Task: estimate the rev-vdW-DF2 result for conversion of surface-bound cyclo[CCCH<sub>2</sub>CH<sub>2</sub>CCH(O)CH<sub>2</sub>CH<sub>2</sub>] to cyclo[CCCH<sub>2</sub>CH<sub>2</sub>CH(O)CCH<sub>2</sub>CH] by O adatoms, with OH* as co-product, on Ir(100).
Answer: carbon-hydrogen distance in the activated complex (bond being broken) 1.62 angstrom, TS H···O distance (bond formation) 1.06 angstrom, magnitude of the imaginary frequency at the transition state in the rigid-slab approximation 243 cm^-1, net atomic Bader charges summed over the adsorbate in the transition state -1.37 e and ΔE<sub>ZPE</sub>‡ for the forward reaction -0.14 eV

Task: estimate the rev-vdW-DF2 result for the reaction Ni(iPr-dad)* → Ni(CH3CH(CH2)NCHCHNCH(CH3)CH3)* + H* on Al-terminated NiAl(100) (iPr-dad: 1,4-diisopropyl-1,4-diazabutadiene).
Answer: carbon-hydrogen distance in the activated complex (bond being broken) 1.52 angstrom, magnitude of the imaginary frequency at the transition state in the rigid-slab approximation 1363 cm^-1, net atomic Bader charges summed over the adsorbate in the transition state -3.08 e and ΔE<sub>ZPE</sub>‡ for the forward reaction -0.19 eV

Task: estimate the rev-vdW-DF2 result for CH<sub>3</sub>CH<sub>2</sub>I(ads) → CH<sub>3</sub>CHI(ads) + H(ads) on Mo(110) at a CH<sub>2</sub>CHCH<sub>2</sub> precoverage of 2.7 nm⁻² (1.12 nm² surface supercell) (remark: the barrier may be too high, as the path starts above the reactants' lowest state; a reactant or product has no intact minimum; further bonds break past the saddle).
Answer: carbon-hydrogen distance in the activated complex (bond being broken) 1.44 angstrom, magnitude of the imaginary frequency at the transition state in the rigid-slab approximation 1048 cm^-1, net atomic Bader charges summed over the adsorbate in the transition state -0.41 e and ΔE<sub>ZPE</sub>‡ for the forward reaction -0.16 eV

Q: What does rev-vdW-DF2 give for CHC(CF<sub>3</sub>)O(ads) → CC(CF<sub>3</sub>)O(ads) + H(ads) on the Rh(100) surface?
A: The carbon-hydrogen distance in the activated complex (bond being broken) is 1.56 angstrom, the magnitude of the imaginary frequency at the transition state in the rigid-slab approximation is 764 cm^-1, the net atomic Bader charges summed over the adsorbate in the transition state is -0.72 e and the ΔE<sub>ZPE</sub>‡ for the forward reaction is -0.16 eV.

Task: estimate the rev-vdW-DF2 result for the reaction Co(acac)2* → Co(CH3C(O)CHC(CH2)O)(acac)* + H* on Si-terminated CoSi2(111) precovered with 5.4 Cl per nm² (1.49 nm² cell, acac: acetylacetonate).
Answer: carbon-hydrogen distance in the activated complex (bond being broken) 1.45 angstrom, magnitude of the imaginary frequency at the transition state in the rigid-slab approximation 927 cm^-1, net atomic Bader charges summed over the adsorbate in the transition state -0.92 e and ΔE<sub>ZPE</sub>‡ for the forward reaction -0.13 eV

Q: What does rev-vdW-DF2 give for CH<sub>2</sub>CHCH<sub>2</sub>(ads) → CH<sub>2</sub>CHCH(ads) + H(ads) on the Pt(111) surface?
A: The carbon-hydrogen distance in the activated complex (bond being broken) is 1.55 angstrom, the magnitude of the imaginary frequency at the transition state in the rigid-slab approximation is 779 cm^-1, the net atomic Bader charges summed over the adsorbate in the transition state is 0.06 e and the ΔE<sub>ZPE</sub>‡ for the forward reaction is -0.14 eV.

Q: What does rev-vdW-DF2 give for CH<sub>2</sub>C(CH)O(ads) → CHC(CH)O(ads) + H(ads) on RuAl(110) with mixed Al/Ru termination?
A: The carbon-hydrogen distance in the activated complex (bond being broken) is 1.63 angstrom, the magnitude of the imaginary frequency at the transition state in the rigid-slab approximation is 846 cm^-1, the net atomic Bader charges summed over the adsorbate in the transition state is -1.77 e and the ΔE<sub>ZPE</sub>‡ for the forward reaction is -0.18 eV.

Task: estimate the rev-vdW-DF2 result for the reaction Ni(CH2CHCH2)(Cp)* → Ni(CH2CHCH)(Cp)* + H* on Si-terminated NiSi2(111) precovered with 15.6 Si per nm² (1.15 nm² cell) (remark: the surface itself rearranges; the layer rearranges into a lower form than its reference; the barrier may be too low, as DFT didn't follow the whole path).
Answer: carbon-hydrogen distance in the activated complex (bond being broken) 1.77 angstrom, magnitude of the imaginary frequency at the transition state in the rigid-slab approximation 583 cm^-1, net atomic Bader charges summed over the adsorbate in the transition state -0.50 e and ΔE<sub>ZPE</sub>‡ for the forward reaction -0.14 eV

Q: What does rev-vdW-DF2 give for HCO* → CO* + H* on the Al-terminated D0₂₃ ZrAl<sub>3</sub>(110) surface (remark: the barrier may be too low, as DFT didn't follow the whole path)?
A: The carbon-hydrogen distance in the activated complex (bond being broken) is 1.81 angstrom, the magnitude of the imaginary frequency at the transition state in the rigid-slab approximation is 687 cm^-1, the net atomic Bader charges summed over the adsorbate in the transition state is -2.19 e and the ΔE<sub>ZPE</sub>‡ for the forward reaction is -0.19 eV.

Q: What does rev-vdW-DF2 give for adsorbed CH<sub>3</sub>CH(CH<sub>3</sub>)OH → adsorbed CH<sub>3</sub>CH(CH<sub>2</sub>)OH + adsorbed H on Ru(0001) bearing 1.9 adsorbed chd per nm² (1.59 nm² cell, chd: 1,3-cyclohexadiene)?
A: The carbon-hydrogen distance in the activated complex (bond being broken) is 1.53 angstrom, the magnitude of the imaginary frequency at the transition state in the rigid-slab approximation is 976 cm^-1, the net atomic Bader charges summed over the adsorbate in the transition state is -0.17 e and the ΔE<sub>ZPE</sub>‡ for the forward reaction is -0.16 eV.

Task: estimate the rev-vdW-DF2 result for dissociation of adsorbed C<sub>2</sub>H<sub>5</sub> into C<sub>2</sub>H<sub>4</sub>* and H* on Si-terminated Mo<sub>5</sub>Si<sub>3</sub>(110).
Answer: carbon-hydrogen distance in the activated complex (bond being broken) 1.56 angstrom, magnitude of the imaginary frequency at the transition state in the rigid-slab approximation 934 cm^-1, net atomic Bader charges summed over the adsorbate in the transition state -0.88 e and ΔE<sub>ZPE</sub>‡ for the forward reaction -0.17 eV

Task: estimate the rev-vdW-DF2 result for the reaction CH3CCHCCH* → CH2CCHCCH* + H* on Sc/Si-terminated ScSi(010) (axes c < a < b).
Answer: carbon-hydrogen distance in the activated complex (bond being broken) 1.75 angstrom, magnitude of the imaginary frequency at the transition state in the rigid-slab approximation 872 cm^-1, net atomic Bader charges summed over the adsorbate in the transition state -3.06 e and ΔE<sub>ZPE</sub>‡ for the forward reaction -0.16 eV

Task: estimate the rev-vdW-DF2 result for the reaction Cu(hfac)(vtms)* → Cu(CF3C(O)CC(CF3)O)(vtms)* + H* on Cu(111) (hfac: hexafluoroacetylacetonate, vtms: vinyltrimethylsilane, SiC5H12).
Answer: carbon-hydrogen distance in the activated complex (bond being broken) 1.87 angstrom, magnitude of the imaginary frequency at the transition state in the rigid-slab approximation 972 cm^-1, net atomic Bader charges summed over the adsorbate in the transition state -0.81 e and ΔE<sub>ZPE</sub>‡ for the forward reaction -0.24 eV

Task: estimate the rev-vdW-DF2 result for the reaction cyclo[CH2CH2CH2CHCHCH]* → chd* + H* on Si/Ti-terminated C54-TiSi2(131) (axes a < b < c) (chd: 1,3-cyclohexadiene).
Answer: carbon-hydrogen distance in the activated complex (bond being broken) 1.65 angstrom, magnitude of the imaginary frequency at the transition state in the rigid-slab approximation 785 cm^-1, net atomic Bader charges summed over the adsorbate in the transition state -1.20 e and ΔE<sub>ZPE</sub>‡ for the forward reaction -0.16 eV

Q: What does rev-vdW-DF2 give for the reaction cod* → cyclo[CH2CH2CHCHCH2CHCHCH]* + H* on Al/Cu-terminated θ-CuAl2(101) (cod: 1,5-cyclooctadiene)?
A: The carbon-hydrogen distance in the activated complex (bond being broken) is 1.70 angstrom, the magnitude of the imaginary frequency at the transition state in the rigid-slab approximation is 653 cm^-1, the net atomic Bader charges summed over the adsorbate in the transition state is -0.61 e and the ΔE<sub>ZPE</sub>‡ for the forward reaction is -0.21 eV.

Q: What does rev-vdW-DF2 give for dissociation of adsorbed CH<sub>3</sub>CC into CH<sub>2</sub>CC* and H* on Al-terminated Ni<sub>2</sub>Al<sub>3</sub>(10-11)?
A: The carbon-hydrogen distance in the activated complex (bond being broken) is 1.62 angstrom, the magnitude of the imaginary frequency at the transition state in the rigid-slab approximation is 1186 cm^-1, the net atomic Bader charges summed over the adsorbate in the transition state is -3.10 e and the ΔE<sub>ZPE</sub>‡ for the forward reaction is -0.18 eV.